{"compound": "α-AlF3(01-12) + 1 AlF3", "system": "ligand transfer F* + CCl4 → Cl* + CFCl3, which hands Cl to the added Al atom (originally bonded to 5 F), simulation cell with a 1.92 nm² cross-section parallel to the surface", "method": "r²SCAN+rVV10", "r(Cl-Al) at the TS, bond formed [Å]": 2.31, "r(C-F) at the TS, bond formed [Å]": 3.61, "r(C-Cl) at the TS, bond broken [Å]": 2.22, "r(F-Al) at the TS, bond broken [Å]": 1.64, "ω_imag at the TS, lower bound on its absolute value [1/cm]": 77}